Computed values

[r2SCAN] yttrium scandium indium nitride (Y₂Sc₂InN₅) in C2/m, #12: calculated widest gap in the density of states around EF = 1.161 eV, calculated energy separation between the highest filled and lowest empty states = 1.161 eV
[PBE] Cu2NiSn in Pmn21, (100) surface, 6.4 Å film: electron work function = 4.5 eV
[WC] cupric oxide in P4₂/mmc, #131, N substituting for O, 25% N doping: D(E) averaged from about 0.4 eV below to about 0.4 eV above EF = 0.445 states/eV per atom
[PBE] ordered CuAl₀.₅Ga₀.₅S₂ in I4̄, #82, neutral Cu antisite on the Al site, vs. pure elements, 32 atoms/cell: formation energy E_f = 2.3 eV
[PBEsol] ordered Ta₀.₅Nb₀.₅C in Pmma, #51, neutral C vacancy (next to 4 Nb and 2 Ta), vs. pure elements, 32 atoms/cell: formation energy E_f = 0.1 eV
[PBE] iron tetraboride, thin (010)-oriented layer, thickness ≈ 8 Å, C substituted for the outermost B (remark: doubtful): D(E) averaged from about 0.2 eV below to about 0.2 eV above EF = 0.351 states/eV per atom
[PBEsol] PbAs2O6 in P-31m, (11-20) surface, 5.0 Å film: VBM depth below vacuum = 6.8 eV
[r2SCAN] face-centered cubic aluminum, substitutional Si dopant, sublattice concentration 1/27: D(E) averaged from about 0.4 eV below to about 0.4 eV above EF = 0.397 states/eV per atom